Formula	Space group	Functional	Result
NiMoN2	P63/mmc	r2SCAN meta-GGA	mean atomic volume 9.4 Å³ per atom
monoclinic BeGe47NiTi47	Pm	r2SCAN meta-GGA	density 6.26 g/cm³; E_compound − E_competing phases 60 meV atom⁻¹; cohesive energy 4.88 eV per atom; electronic density of states at the Fermi level N(EF) 0.38 per eV per atom